Relaxed structures from a DFT study of an adlayer of Cp on Al-terminated Ni2Al3(10-11)

They can include metastable forms and reference structures, such as a clean host or a free molecule. Learned potentials proposed many of the starting structures, and made any amorphous part.

A slab (Al96C5H5Ni48), relaxed in rev-vdW-DF2 with the first 80 atoms held:
154
Lattice="14.4624 0 0 -5.5086 13.3723 0 0 0 27.5" pbc="T T F"
Al 3.022 0.398 6
Al 11.372 2.069 6
Al 5.26 3.741 6
Al -0.852 5.412 6
Al 7.498 7.084 6
Al 1.386 8.755 6
Al 9.737 10.427 6
Al 3.625 12.099 6
Al 5.679 1.039 6.108
Al 8.526 1.554 6.054
Al -0.432 2.711 6.108
Al 2.414 3.226 6.054
Al 7.918 4.382 6.108
Al 10.764 4.897 6.054
Al 1.806 6.054 6.108
Al 4.652 6.569 6.054
Al 10.156 7.725 6.108
Al -1.46 8.24 6.054
Al 4.044 9.397 6.108
Al 6.891 9.912 6.054
Al -2.068 11.068 6.108
Al 0.779 11.583 6.054
Al 6.283 12.74 6.108
Al -5.333 13.255 6.054
Ni 1.365 1.507 7.418
Ni 9.716 3.178 7.418
Ni 3.604 4.85 7.418
Ni -2.508 6.521 7.418
Ni 5.842 8.193 7.418
Ni -0.27 9.864 7.418
Ni 8.081 11.536 7.418
Ni 1.969 13.207 7.418
Ni 10.133 0.478 7.528
Ni 4.022 2.149 7.528
Ni 12.372 3.821 7.528
Ni 6.26 5.492 7.528
Ni 0.148 7.164 7.528
Ni 8.498 8.835 7.528
Ni 2.386 10.507 7.528
Ni -3.725 12.178 7.528
Al 5.819 0.945 8.839
Al -0.292 2.617 8.839
Al 8.058 4.288 8.839
Al 1.946 5.96 8.839
Al 10.296 7.631 8.839
Al 4.184 9.303 8.839
Al -1.928 10.974 8.839
Al 6.423 12.646 8.839
Al 2.973 0.43 8.892
Al 8.477 1.587 8.946
Al 11.324 2.102 8.892
Al 2.365 3.258 8.946
Al 5.212 3.773 8.892
Al 10.716 4.929 8.946
Al -0.9 5.445 8.892
Al 4.604 6.601 8.946
Al 7.45 7.116 8.892
Al -1.508 8.273 8.946
Al 1.338 8.788 8.892
Al 6.843 9.944 8.946
Al 9.689 10.459 8.892
Al 0.73 11.616 8.946
Al 3.577 12.131 8.892
Al -5.381 13.287 8.946
Ni 10.275 0.383 10.257
Ni 4.163 2.054 10.257
Ni 12.514 3.726 10.257
Ni 6.402 5.397 10.257
Ni 0.29 7.069 10.257
Ni 8.64 8.74 10.257
Ni 2.529 10.412 10.257
Ni -3.583 12.083 10.257
Ni 12.932 1.025 10.366
Ni 6.82 2.696 10.366
Ni 0.708 4.368 10.366
Ni 9.058 6.04 10.366
Ni 2.946 7.711 10.366
Ni -3.166 9.383 10.366
Ni 5.185 11.054 10.366
Ni -0.927 12.726 10.366
Al 10.85 4.851 11.635
Al 4.737 6.533 11.645
Al -1.385 8.178 11.635
Al -5.268 13.19 11.645
Al 5.782 0.97 11.723
Al 8.603 1.503 11.651
Al -0.324 2.627 11.729
Al 2.496 3.17 11.653
Al 8.037 4.305 11.699
Al 1.925 5.985 11.729
Al 10.255 7.659 11.737
Al 6.988 9.847 11.706
Al -1.951 10.988 11.699
Al 0.856 11.531 11.651
Al 2.926 0.45 11.776
Al 11.288 2.143 11.766
Al 5.175 3.809 11.776
Al -0.928 5.463 11.783
Al 7.407 7.133 11.755
Al 1.286 8.805 11.766
Al 4.131 9.337 11.768
Al 9.657 10.493 11.755
Al 3.523 12.167 11.752
Al 6.371 12.682 11.768
Ni 13.109 0.885 13.243
Ni 6.99 2.593 13.206
Ni 0.882 4.251 13.207
Ni 9.253 5.919 13.19
Ni 3.143 7.6 13.242
Ni 5.796 8.262 13.241
Ni -2.98 9.248 13.19
Ni 5.324 10.961 13.158
Ni 7.999 11.552 13.242
Ni -0.767 12.608 13.206
Ni 1.277 1.556 13.288
Ni 9.615 3.246 13.25
Ni 3.525 4.912 13.288
Ni -2.57 6.563 13.28
Ni -0.37 9.932 13.25
Ni 1.872 13.272 13.258
Al 8.773 1.382 14.429
Al 2.657 3.063 14.441
Al 7.814 4.488 14.438
Al 11.053 4.676 14.406
Al 5.003 6.388 14.395
Al 7.588 7.197 14.433
Al -1.146 8.057 14.406
Al 9.666 10.301 14.433
Al -2.205 11.123 14.438
Al 1.032 11.421 14.429
Al -5.032 13 14.395
Al 3.047 0.408 14.488
Al 5.639 1.066 14.492
Al 11.337 1.987 14.453
Al -0.529 2.747 14.484
Al 5.26 3.713 14.489
Al -0.823 5.393 14.502
Al 1.735 6.129 14.484
Al 10.173 7.714 14.525
Al 1.45 8.819 14.453
Al 3.633 12.093 14.482
Al 4.138 9.356 14.658
Al 6.968 9.86 14.715
Al 6.356 12.668 14.658
C 6.183 10.386 16.524
C 4.708 9.879 16.581
C 6.087 11.942 16.58
C 3.912 11.079 16.931
C 4.674 12.22 16.93
H 2.855 11.045 17.204
H 4.301 13.209 17.204
H 4.538 9.022 17.252
H 6.813 12.426 17.253
H 6.771 9.993 17.371

A slab (Al96C5H5Ni48), relaxed in rev-vdW-DF2 with the first 80 atoms held:
154
Lattice="14.4624 0 0 -5.5086 13.3723 0 0 0 27.5" pbc="T T F"
Al 3.022 0.398 6
Al 11.372 2.069 6
Al 5.26 3.741 6
Al -0.852 5.412 6
Al 7.498 7.084 6
Al 1.386 8.755 6
Al 9.737 10.427 6
Al 3.625 12.099 6
Al 5.679 1.039 6.108
Al 8.526 1.554 6.054
Al -0.432 2.711 6.108
Al 2.414 3.226 6.054
Al 7.918 4.382 6.108
Al 10.764 4.897 6.054
Al 1.806 6.054 6.108
Al 4.652 6.569 6.054
Al 10.156 7.725 6.108
Al -1.46 8.24 6.054
Al 4.044 9.397 6.108
Al 6.891 9.912 6.054
Al -2.068 11.068 6.108
Al 0.779 11.583 6.054
Al 6.283 12.74 6.108
Al -5.333 13.255 6.054
Ni 1.365 1.507 7.418
Ni 9.716 3.178 7.418
Ni 3.604 4.85 7.418
Ni -2.508 6.521 7.418
Ni 5.842 8.193 7.418
Ni -0.27 9.864 7.418
Ni 8.081 11.536 7.418
Ni 1.969 13.207 7.418
Ni 10.133 0.478 7.528
Ni 4.022 2.149 7.528
Ni 12.372 3.821 7.528
Ni 6.26 5.492 7.528
Ni 0.148 7.164 7.528
Ni 8.498 8.835 7.528
Ni 2.386 10.507 7.528
Ni -3.725 12.178 7.528
Al 5.819 0.945 8.839
Al -0.292 2.617 8.839
Al 8.058 4.288 8.839
Al 1.946 5.96 8.839
Al 10.296 7.631 8.839
Al 4.184 9.303 8.839
Al -1.928 10.974 8.839
Al 6.423 12.646 8.839
Al 2.973 0.43 8.892
Al 8.477 1.587 8.946
Al 11.324 2.102 8.892
Al 2.365 3.258 8.946
Al 5.212 3.773 8.892
Al 10.716 4.929 8.946
Al -0.9 5.445 8.892
Al 4.604 6.601 8.946
Al 7.45 7.116 8.892
Al -1.508 8.273 8.946
Al 1.338 8.788 8.892
Al 6.843 9.944 8.946
Al 9.689 10.459 8.892
Al 0.73 11.616 8.946
Al 3.577 12.131 8.892
Al -5.381 13.287 8.946
Ni 10.275 0.383 10.257
Ni 4.163 2.054 10.257
Ni 12.514 3.726 10.257
Ni 6.402 5.397 10.257
Ni 0.29 7.069 10.257
Ni 8.64 8.74 10.257
Ni 2.529 10.412 10.257
Ni -3.583 12.083 10.257
Ni 12.932 1.025 10.366
Ni 6.82 2.696 10.366
Ni 0.708 4.368 10.366
Ni 9.058 6.04 10.366
Ni 2.946 7.711 10.366
Ni -3.166 9.383 10.366
Ni 5.185 11.054 10.366
Ni -0.927 12.726 10.366
Al 10.836 4.837 11.643
Al 6.976 9.868 11.635
Al 0.862 11.54 11.643
Al -5.26 13.193 11.635
Al 8.619 1.492 11.668
Al -0.318 2.631 11.699
Al 2.501 3.183 11.652
Al 1.91 5.984 11.726
Al 4.724 6.505 11.652
Al 10.264 7.646 11.729
Al -1.378 8.186 11.653
Al 4.161 9.321 11.699
Al -1.953 10.999 11.728
Al 6.383 12.673 11.734
Al 2.919 0.452 11.76
Al 5.771 0.975 11.758
Al 11.293 2.131 11.756
Al 5.181 3.794 11.828
Al 8.013 4.321 11.757
Al -0.945 5.468 11.773
Al 7.409 7.158 11.759
Al 1.3 8.82 11.773
Al 9.659 10.479 11.784
Al 3.538 12.148 11.756
Ni 6.983 2.587 13.149
Ni 13.114 0.893 13.193
Ni 1.259 1.572 13.24
Ni 9.645 3.203 13.243
Ni 0.864 4.252 13.197
Ni 9.238 5.902 13.233
Ni 3.114 7.61 13.198
Ni 5.741 8.266 13.24
Ni -2.995 9.268 13.21
Ni 5.376 10.936 13.192
Ni -0.731 12.612 13.234
Ni 1.919 13.263 13.242
Ni 3.509 4.913 13.275
Ni -2.593 6.577 13.281
Ni -0.353 9.921 13.282
Ni 8.015 11.58 13.281
Al 3.082 0.47 14.444
Al 11.331 1.975 14.442
Al -0.547 2.764 14.446
Al 2.652 3.065 14.433
Al 11.061 4.668 14.403
Al 4.895 6.407 14.431
Al 7.456 7.004 14.443
Al -1.222 8.081 14.444
Al 3.951 9.482 14.446
Al 7.178 9.692 14.405
Al 1.104 11.396 14.403
Al 3.697 12.173 14.442
Al -5.018 13.072 14.405
Al -0.823 5.427 14.482
Al 1.777 6.073 14.501
Al 10.057 7.76 14.486
Al 1.384 8.723 14.482
Al 9.764 10.408 14.504
Al -2.139 11.149 14.485
Al 6.283 12.74 14.517
Al 5.759 1.01 14.618
Al 8.651 1.47 14.578
Al 5.257 3.739 14.628
Al 7.969 4.323 14.614
C 6.121 1.675 16.541
C 6.011 3.237 16.476
C 7.489 3.748 16.543
C 7.541 1.403 16.856
C 8.296 2.555 16.864
H 7.926 0.42 17.14
H 9.352 2.589 17.143
H 5.418 1.186 17.233
H 7.663 4.596 17.223
H 5.414 3.63 17.317

A slab (Al96C5H5Ni48), relaxed in rev-vdW-DF2 with the first 80 atoms held:
154
Lattice="14.4624 0 0 -5.5086 13.3723 0 0 0 27.5" pbc="T T F"
Al 3.022 0.398 6
Al 11.372 2.069 6
Al 5.26 3.741 6
Al -0.852 5.412 6
Al 7.498 7.084 6
Al 1.386 8.755 6
Al 9.737 10.427 6
Al 3.625 12.099 6
Al 5.679 1.039 6.108
Al 8.526 1.554 6.054
Al -0.432 2.711 6.108
Al 2.414 3.226 6.054
Al 7.918 4.382 6.108
Al 10.764 4.897 6.054
Al 1.806 6.054 6.108
Al 4.652 6.569 6.054
Al 10.156 7.725 6.108
Al -1.46 8.24 6.054
Al 4.044 9.397 6.108
Al 6.891 9.912 6.054
Al -2.068 11.068 6.108
Al 0.779 11.583 6.054
Al 6.283 12.74 6.108
Al -5.333 13.255 6.054
Ni 1.365 1.507 7.418
Ni 9.716 3.178 7.418
Ni 3.604 4.85 7.418
Ni -2.508 6.521 7.418
Ni 5.842 8.193 7.418
Ni -0.27 9.864 7.418
Ni 8.081 11.536 7.418
Ni 1.969 13.207 7.418
Ni 10.133 0.478 7.528
Ni 4.022 2.149 7.528
Ni 12.372 3.821 7.528
Ni 6.26 5.492 7.528
Ni 0.148 7.164 7.528
Ni 8.498 8.835 7.528
Ni 2.386 10.507 7.528
Ni -3.725 12.178 7.528
Al 5.819 0.945 8.839
Al -0.292 2.617 8.839
Al 8.058 4.288 8.839
Al 1.946 5.96 8.839
Al 10.296 7.631 8.839
Al 4.184 9.303 8.839
Al -1.928 10.974 8.839
Al 6.423 12.646 8.839
Al 2.973 0.43 8.892
Al 8.477 1.587 8.946
Al 11.324 2.102 8.892
Al 2.365 3.258 8.946
Al 5.212 3.773 8.892
Al 10.716 4.929 8.946
Al -0.9 5.445 8.892
Al 4.604 6.601 8.946
Al 7.45 7.116 8.892
Al -1.508 8.273 8.946
Al 1.338 8.788 8.892
Al 6.843 9.944 8.946
Al 9.689 10.459 8.892
Al 0.73 11.616 8.946
Al 3.577 12.131 8.892
Al -5.381 13.287 8.946
Ni 10.275 0.383 10.257
Ni 4.163 2.054 10.257
Ni 12.514 3.726 10.257
Ni 6.402 5.397 10.257
Ni 0.29 7.069 10.257
Ni 8.64 8.74 10.257
Ni 2.529 10.412 10.257
Ni -3.583 12.083 10.257
Ni 12.932 1.025 10.366
Ni 6.82 2.696 10.366
Ni 0.708 4.368 10.366
Ni 9.058 6.04 10.366
Ni 2.946 7.711 10.366
Ni -3.166 9.383 10.366
Ni 5.185 11.054 10.366
Ni -0.927 12.726 10.366
Al 8.6 1.493 11.646
Al 2.487 3.164 11.649
Al 4.739 6.519 11.636
Al -1.376 8.202 11.646
Al 6.963 9.849 11.633
Al 5.795 0.966 11.725
Al -0.327 2.64 11.726
Al 8.029 4.301 11.726
Al 10.847 4.843 11.654
Al 1.926 5.975 11.699
Al 10.275 7.655 11.727
Al 4.144 9.328 11.735
Al 0.874 11.513 11.698
Al 6.399 12.66 11.696
Al -5.248 13.209 11.651
Al 2.938 0.457 11.809
Al 11.28 2.124 11.776
Al 5.174 3.808 11.768
Al -0.938 5.48 11.774
Al 7.422 7.135 11.784
Al 1.295 8.802 11.75
Al 9.635 10.477 11.766
Al -1.985 11.012 11.777
Al 3.544 12.163 11.758
Ni 13.088 0.91 13.199
Ni 7.004 2.563 13.229
Ni 0.874 4.268 13.193
Ni 9.232 5.926 13.21
Ni 3.141 7.586 13.188
Ni -2.972 9.268 13.238
Ni -0.318 9.924 13.236
Ni 5.367 10.92 13.187
Ni 7.972 11.601 13.237
Ni -0.774 12.63 13.154
Ni 1.273 1.563 13.275
Ni 9.629 3.229 13.289
Ni 3.507 4.915 13.252
Ni -2.59 6.582 13.287
Ni 5.78 8.235 13.281
Ni 1.886 13.23 13.257
Al 8.826 1.307 14.401
Al 2.653 3.056 14.423
Al 11.006 4.736 14.443
Al 1.709 6.145 14.442
Al 4.936 6.354 14.411
Al -1.123 8.06 14.403
Al 1.467 8.846 14.426
Al 7.213 9.728 14.401
Al 3.564 11.978 14.441
Al 6.15 12.794 14.437
Al -5.11 13.095 14.433
Al 5.684 1.004 14.544
Al 11.402 2.083 14.489
Al -0.462 2.733 14.499
Al 5.228 3.664 14.456
Al 7.822 4.421 14.483
Al -0.851 5.384 14.483
Al 7.525 7.066 14.504
Al 10.08 7.812 14.481
Al 4.052 9.389 14.52
Al 9.809 10.513 14.453
Al 3.013 0.367 14.592
Al -1.963 11 14.675
Al 0.861 11.518 14.668
C -1.446 11.744 16.509
C -1.942 13.225 16.545
C 0.111 11.841 16.572
C 4.767 0.651 16.877
C 0.398 13.249 16.894
H 2.707 0.044 17.206
H 6.899 0.251 17.164
H 4.738 1.704 17.162
H 0.603 11.119 17.241
H -1.848 11.166 17.359

A slab (Al96C5H5Ni48), relaxed in rev-vdW-DF2 with the first 80 atoms held:
154
Lattice="14.4624 0 0 -5.5086 13.3723 0 0 0 27.5" pbc="T T F"
Al 3.022 0.398 6
Al 11.372 2.069 6
Al 5.26 3.741 6
Al -0.852 5.412 6
Al 7.498 7.084 6
Al 1.386 8.755 6
Al 9.737 10.427 6
Al 3.625 12.099 6
Al 5.679 1.039 6.108
Al 8.526 1.554 6.054
Al -0.432 2.711 6.108
Al 2.414 3.226 6.054
Al 7.918 4.382 6.108
Al 10.764 4.897 6.054
Al 1.806 6.054 6.108
Al 4.652 6.569 6.054
Al 10.156 7.725 6.108
Al -1.46 8.24 6.054
Al 4.044 9.397 6.108
Al 6.891 9.912 6.054
Al -2.068 11.068 6.108
Al 0.779 11.583 6.054
Al 6.283 12.74 6.108
Al -5.333 13.255 6.054
Ni 1.365 1.507 7.418
Ni 9.716 3.178 7.418
Ni 3.604 4.85 7.418
Ni -2.508 6.521 7.418
Ni 5.842 8.193 7.418
Ni -0.27 9.864 7.418
Ni 8.081 11.536 7.418
Ni 1.969 13.207 7.418
Ni 10.133 0.478 7.528
Ni 4.022 2.149 7.528
Ni 12.372 3.821 7.528
Ni 6.26 5.492 7.528
Ni 0.148 7.164 7.528
Ni 8.498 8.835 7.528
Ni 2.386 10.507 7.528
Ni -3.725 12.178 7.528
Al 5.819 0.945 8.839
Al -0.292 2.617 8.839
Al 8.058 4.288 8.839
Al 1.946 5.96 8.839
Al 10.296 7.631 8.839
Al 4.184 9.303 8.839
Al -1.928 10.974 8.839
Al 6.423 12.646 8.839
Al 2.973 0.43 8.892
Al 8.477 1.587 8.946
Al 11.324 2.102 8.892
Al 2.365 3.258 8.946
Al 5.212 3.773 8.892
Al 10.716 4.929 8.946
Al -0.9 5.445 8.892
Al 4.604 6.601 8.946
Al 7.45 7.116 8.892
Al -1.508 8.273 8.946
Al 1.338 8.788 8.892
Al 6.843 9.944 8.946
Al 9.689 10.459 8.892
Al 0.73 11.616 8.946
Al 3.577 12.131 8.892
Al -5.381 13.287 8.946
Ni 10.275 0.383 10.257
Ni 4.163 2.054 10.257
Ni 12.514 3.726 10.257
Ni 6.402 5.397 10.257
Ni 0.29 7.069 10.257
Ni 8.64 8.74 10.257
Ni 2.529 10.412 10.257
Ni -3.583 12.083 10.257
Ni 12.932 1.025 10.366
Ni 6.82 2.696 10.366
Ni 0.708 4.368 10.366
Ni 9.058 6.04 10.366
Ni 2.946 7.711 10.366
Ni -3.166 9.383 10.366
Ni 5.185 11.054 10.366
Ni -0.927 12.726 10.366
Al 2.488 3.17 11.638
Al 6.971 9.865 11.638
Al -5.247 13.197 11.648
Al 5.803 0.966 11.72
Al 8.635 1.506 11.71
Al -0.327 2.639 11.724
Al 10.85 4.815 11.71
Al 1.918 5.979 11.707
Al 4.732 6.515 11.659
Al 10.271 7.639 11.721
Al -1.385 8.181 11.652
Al 4.155 9.322 11.706
Al -1.951 10.99 11.723
Al 0.862 11.537 11.652
Al 6.39 12.669 11.724
Al 2.943 0.454 11.779
Al 11.285 2.127 11.754
Al 5.155 3.797 11.755
Al 8.013 4.318 11.762
Al -0.943 5.475 11.775
Al 7.407 7.159 11.755
Al 1.299 8.814 11.782
Al 9.655 10.478 11.779
Al 3.532 12.159 11.775
Ni 13.114 0.903 13.186
Ni 6.977 2.61 13.185
Ni 9.648 3.224 13.224
Ni 0.878 4.242 13.187
Ni 9.198 5.927 13.186
Ni 3.107 7.604 13.22
Ni -2.988 9.259 13.213
Ni 5.366 10.944 13.187
Ni -0.745 12.608 13.213
Ni 1.293 1.56 13.278
Ni 3.496 4.926 13.258
Ni -2.626 6.544 13.307
Ni 5.731 8.264 13.258
Ni -0.35 9.918 13.295
Ni 8.004 11.583 13.278
Ni 1.902 13.308 13.307
Al 2.705 3.053 14.412
Al 5.299 3.8 14.43
Al 1.663 6.104 14.447
Al 7.459 7.025 14.43
Al -1.184 8.008 14.419
Al 3.943 9.51 14.446
Al 7.162 9.708 14.413
Al 1.098 11.417 14.419
Al -5.087 13.09 14.442
Al 3.039 0.382 14.489
Al 5.601 1.124 14.464
Al 11.356 2.079 14.464
Al -0.489 2.72 14.488
Al -0.935 5.295 14.469
Al 4.873 6.421 14.461
Al 10.048 7.765 14.464
Al 1.394 8.751 14.503
Al 9.758 10.416 14.489
Al -2.127 11.108 14.481
Al 3.702 12.221 14.469
Al 6.253 12.788 14.488
Al 8.628 1.551 14.702
Al 7.966 4.35 14.678
Al 10.806 4.803 14.703
C 8.687 3.867 16.538
C 8.78 2.32 16.641
C 10.153 4.369 16.641
C 10.165 2.051 17.068
C 10.929 3.19 17.068
H 8.002 1.842 17.256
H 8.057 4.289 17.34
H 10.3 5.27 17.257
H 10.529 1.064 17.36
H 11.979 3.228 17.361

A slab (Al96C5H5Ni48), relaxed in rev-vdW-DF2 with the first 80 atoms held:
154
Lattice="14.4624 0 0 -5.5086 13.3723 0 0 0 27.5" pbc="T T F"
Al 3.022 0.398 6
Al 11.372 2.069 6
Al 5.26 3.741 6
Al -0.852 5.412 6
Al 7.498 7.084 6
Al 1.386 8.755 6
Al 9.737 10.427 6
Al 3.625 12.099 6
Al 5.679 1.039 6.108
Al 8.526 1.554 6.054
Al -0.432 2.711 6.108
Al 2.414 3.226 6.054
Al 7.918 4.382 6.108
Al 10.764 4.897 6.054
Al 1.806 6.054 6.108
Al 4.652 6.569 6.054
Al 10.156 7.725 6.108
Al -1.46 8.24 6.054
Al 4.044 9.397 6.108
Al 6.891 9.912 6.054
Al -2.068 11.068 6.108
Al 0.779 11.583 6.054
Al 6.283 12.74 6.108
Al -5.333 13.255 6.054
Ni 1.365 1.507 7.418
Ni 9.716 3.178 7.418
Ni 3.604 4.85 7.418
Ni -2.508 6.521 7.418
Ni 5.842 8.193 7.418
Ni -0.27 9.864 7.418
Ni 8.081 11.536 7.418
Ni 1.969 13.207 7.418
Ni 10.133 0.478 7.528
Ni 4.022 2.149 7.528
Ni 12.372 3.821 7.528
Ni 6.26 5.492 7.528
Ni 0.148 7.164 7.528
Ni 8.498 8.835 7.528
Ni 2.386 10.507 7.528
Ni -3.725 12.178 7.528
Al 5.819 0.945 8.839
Al -0.292 2.617 8.839
Al 8.058 4.288 8.839
Al 1.946 5.96 8.839
Al 10.296 7.631 8.839
Al 4.184 9.303 8.839
Al -1.928 10.974 8.839
Al 6.423 12.646 8.839
Al 2.973 0.43 8.892
Al 8.477 1.587 8.946
Al 11.324 2.102 8.892
Al 2.365 3.258 8.946
Al 5.212 3.773 8.892
Al 10.716 4.929 8.946
Al -0.9 5.445 8.892
Al 4.604 6.601 8.946
Al 7.45 7.116 8.892
Al -1.508 8.273 8.946
Al 1.338 8.788 8.892
Al 6.843 9.944 8.946
Al 9.689 10.459 8.892
Al 0.73 11.616 8.946
Al 3.577 12.131 8.892
Al -5.381 13.287 8.946
Ni 10.275 0.383 10.257
Ni 4.163 2.054 10.257
Ni 12.514 3.726 10.257
Ni 6.402 5.397 10.257
Ni 0.29 7.069 10.257
Ni 8.64 8.74 10.257
Ni 2.529 10.412 10.257
Ni -3.583 12.083 10.257
Ni 12.932 1.025 10.366
Ni 6.82 2.696 10.366
Ni 0.708 4.368 10.366
Ni 9.058 6.04 10.366
Ni 2.946 7.711 10.366
Ni -3.166 9.383 10.366
Ni 5.185 11.054 10.366
Ni -0.927 12.726 10.366
Al 8.608 1.5 11.644
Al 10.847 4.84 11.641
Al 4.734 6.514 11.639
Al -1.374 8.189 11.639
Al 0.86 11.526 11.642
Al 5.785 0.967 11.727
Al -0.312 2.63 11.713
Al 2.496 3.167 11.656
Al 8.04 4.302 11.703
Al 1.924 5.982 11.716
Al 10.268 7.651 11.721
Al 4.158 9.311 11.709
Al 6.985 9.866 11.653
Al 6.4 12.66 11.71
Al -5.246 13.181 11.698
Al 2.923 0.469 11.754
Al 11.278 2.133 11.771
Al 5.177 3.797 11.784
Al -0.937 5.47 11.76
Al 7.414 7.143 11.781
Al 1.315 8.805 11.769
Al 9.66 10.477 11.833
Al -1.973 11.005 11.754
Al 3.536 12.157 11.76
Ni 5.323 10.944 13.148
Ni 13.069 0.935 13.168
Ni 6.994 2.585 13.197
Ni 0.868 4.272 13.166
Ni 9.236 5.924 13.197
Ni -2.578 6.555 13.243
Ni 3.149 7.573 13.22
Ni -2.986 9.28 13.202
Ni -0.308 9.895 13.24
Ni -0.766 12.602 13.214
Ni 1.272 1.532 13.29
Ni 9.613 3.247 13.283
Ni 3.523 4.902 13.283
Ni 5.762 8.253 13.279
Ni 8.006 11.608 13.274
Ni 1.906 13.264 13.252
Al 8.777 1.387 14.431
Al 2.586 3.083 14.446
Al 7.769 4.492 14.434
Al 11.029 4.72 14.422
Al 5.017 6.332 14.398
Al -1.209 8.061 14.414
Al 7.07 9.825 14.448
Al 1.053 11.412 14.421
Al 3.052 0.436 14.493
Al 5.669 1.034 14.491
Al 11.375 2.057 14.482
Al -0.49 2.759 14.476
Al 5.213 3.634 14.502
Al -0.835 5.4 14.468
Al 1.745 6.087 14.477
Al 7.59 7.188 14.491
Al 10.178 7.738 14.486
Al 1.415 8.73 14.481
Al 3.983 9.447 14.465
Al 3.649 12.097 14.466
Al 6.229 12.755 14.473
Al 9.701 10.371 14.626
Al -1.951 10.981 14.59
Al -5.304 13.217 14.637
C -4.189 11.214 16.408
C -2.631 11.337 16.475
C -4.718 12.678 16.529
C 1.97 0.108 16.903
C -2.379 12.753 16.855
H -1.397 13.145 17.131
H 1.921 1.164 17.184
H -2.15 10.617 17.159
H 9.895 10.595 17.241
H 8.881 12.808 17.201

A slab (Al96C10H10Ni48), relaxed in rev-vdW-DF2 with the first 80 atoms held:
164
Lattice="14.4624 0 0 -5.5086 13.3723 0 0 0 27.5" pbc="T T F"
Al 3.022 0.398 6
Al 11.372 2.069 6
Al 5.26 3.741 6
Al -0.852 5.412 6
Al 7.498 7.084 6
Al 1.386 8.755 6
Al 9.737 10.427 6
Al 3.625 12.099 6
Al 5.679 1.039 6.108
Al 8.526 1.554 6.054
Al -0.432 2.711 6.108
Al 2.414 3.226 6.054
Al 7.918 4.382 6.108
Al 10.764 4.897 6.054
Al 1.806 6.054 6.108
Al 4.652 6.569 6.054
Al 10.156 7.725 6.108
Al -1.46 8.24 6.054
Al 4.044 9.397 6.108
Al 6.891 9.912 6.054
Al -2.068 11.068 6.108
Al 0.779 11.583 6.054
Al 6.283 12.74 6.108
Al -5.333 13.255 6.054
Ni 1.365 1.507 7.418
Ni 9.716 3.178 7.418
Ni 3.604 4.85 7.418
Ni -2.508 6.521 7.418
Ni 5.842 8.193 7.418
Ni -0.27 9.864 7.418
Ni 8.081 11.536 7.418
Ni 1.969 13.207 7.418
Ni 10.133 0.478 7.528
Ni 4.022 2.149 7.528
Ni 12.372 3.821 7.528
Ni 6.26 5.492 7.528
Ni 0.148 7.164 7.528
Ni 8.498 8.835 7.528
Ni 2.386 10.507 7.528
Ni -3.725 12.178 7.528
Al 5.819 0.945 8.839
Al -0.292 2.617 8.839
Al 8.058 4.288 8.839
Al 1.946 5.96 8.839
Al 10.296 7.631 8.839
Al 4.184 9.303 8.839
Al -1.928 10.974 8.839
Al 6.423 12.646 8.839
Al 2.973 0.43 8.892
Al 8.477 1.587 8.946
Al 11.324 2.102 8.892
Al 2.365 3.258 8.946
Al 5.212 3.773 8.892
Al 10.716 4.929 8.946
Al -0.9 5.445 8.892
Al 4.604 6.601 8.946
Al 7.45 7.116 8.892
Al -1.508 8.273 8.946
Al 1.338 8.788 8.892
Al 6.843 9.944 8.946
Al 9.689 10.459 8.892
Al 0.73 11.616 8.946
Al 3.577 12.131 8.892
Al -5.381 13.287 8.946
Ni 10.275 0.383 10.257
Ni 4.163 2.054 10.257
Ni 12.514 3.726 10.257
Ni 6.402 5.397 10.257
Ni 0.29 7.069 10.257
Ni 8.64 8.74 10.257
Ni 2.529 10.412 10.257
Ni -3.583 12.083 10.257
Ni 12.932 1.025 10.366
Ni 6.82 2.696 10.366
Ni 0.708 4.368 10.366
Ni 9.058 6.04 10.366
Ni 2.946 7.711 10.366
Ni -3.166 9.383 10.366
Ni 5.185 11.054 10.366
Ni -0.927 12.726 10.366
Al 8.593 1.497 11.649
Al 10.85 4.851 11.644
Al 4.741 6.541 11.634
Al -1.384 8.19 11.633
Al -0.331 2.633 11.731
Al 2.487 3.165 11.657
Al 8.03 4.302 11.711
Al 1.929 5.983 11.706
Al 10.262 7.665 11.743
Al 1.282 8.797 11.744
Al 6.981 9.839 11.695
Al 9.64 10.491 11.739
Al -1.979 11.004 11.748
Al 0.867 11.523 11.672
Al 3.527 12.174 11.736
Al -5.265 13.202 11.65
Al 2.929 0.451 11.819
Al 5.765 0.986 11.757
Al 11.28 2.14 11.766
Al 5.17 3.825 11.761
Al -0.93 5.473 11.782
Al 7.415 7.129 11.76
Al 4.123 9.34 11.771
Al 6.365 12.679 11.753
Ni 5.326 10.942 13.146
Ni -0.782 12.623 13.14
Ni 13.082 0.889 13.228
Ni 6.993 2.573 13.237
Ni 0.875 4.269 13.201
Ni 3.505 4.932 13.248
Ni 9.245 5.926 13.195
Ni 3.157 7.599 13.226
Ni 5.808 8.253 13.229
Ni -2.955 9.256 13.218
Ni -0.337 9.93 13.218
Ni 7.976 11.564 13.204
Ni 1.875 13.247 13.228
Ni 1.261 1.565 13.276
Ni 9.612 3.243 13.253
Ni -2.574 6.569 13.284
Al 8.807 1.32 14.4
Al 2.646 3.071 14.43
Al 5.209 3.666 14.445
Al 7.79 4.475 14.447
Al 11.022 4.699 14.419
Al 1.698 6.18 14.441
Al 5.009 6.358 14.37
Al 7.581 7.183 14.443
Al -1.076 8.044 14.375
Al 1.527 8.935 14.39
Al 9.73 10.408 14.398
Al 3.545 11.972 14.428
Al -5.086 13.035 14.399
Al 11.347 2.014 14.456
Al -0.496 2.723 14.495
Al -0.845 5.374 14.497
Al 10.155 7.766 14.518
Al 3.006 0.401 14.612
Al 5.724 0.981 14.611
Al -2.03 11.046 14.597
Al 0.882 11.513 14.57
Al 6.293 12.668 14.63
Al 4.201 9.312 14.681
Al 7.025 9.861 14.687
C 5.206 0.41 16.541
C 6.255 10.382 16.508
C -1.68 11.716 16.532
C -1.778 13.276 16.466
C 4.813 9.81 16.603
C 6.085 11.93 16.558
C -0.265 11.436 16.847
C 0.498 12.584 16.852
C 3.971 10.962 16.984
C 4.671 12.14 16.952
H 0.114 10.447 17.119
H 1.555 12.619 17.13
H 5.383 1.255 17.224
H 4.7 8.925 17.25
H -2.393 11.229 17.215
H 6.809 12.45 17.206
H 4.259 13.116 17.221
H 3.122 0.304 17.295
H 6.885 10.022 17.339
H 2.924 10.866 17.277
